| formula | case | method | remark | calculated mean energy of the Sb p in-gap level relative to the valence band maximum [eV] | calculated onset of the Sb p impurity band in the band gap, measured from the valence band top [eV] | calculated E_top − E_VBM of the Sb p level in the gap [eV] | degree of filling of the antimony p level in the forbidden gap [%] | Sb share of the in-gap Sb p level [%] |
|---|---|---|---|---|---|---|---|---|
| hexagonal AlN (P63mc) with Sb substituting for 2.78% of the N atoms (1.3×10²¹ cm⁻³) | neutral dopants in a periodic supercell, undoped r2SCAN lattice parameters, without SOC | LAK on r2SCAN geometries | not checked against measurements | 1.80 | 1.53 | 2.16 | 100 | 50 |